Nb2VIn (P4/mmm) by r²SCAN → volume-normalised absorption cross-section of a small spherical particle in water over 400–700 nm 9.6 μm²/μm³, volume-normalised absorption cross-section of a small spherical particle in water over 700–1350 nm 3.5 μm²/μm³
AsNiSb (Pmn21, no. 31) by r²SCAN → volume-normalised absorption cross-section of a small spherical particle in water over 400–700 nm 9.9 μm²/μm³, volume-normalised absorption cross-section of a small spherical particle in water over 700–1350 nm 3.8 μm²/μm³